DFT results

We ran PBEsol on HSE06 geometries on a vacant germanium site in rutile germanium oxide (charge -2, spin 1, about Ci symmetry, nucleus: Ge with 6 O at 1.87 to 1.94 Å, 3.27 Å from the atom with the most spin, mean of 2 alike) and found that its e²qQ/h of ⁷³Ge is 15.9 MHz and its integrated spin magnetization in the atom's Voronoi volume is -0.001 electrons.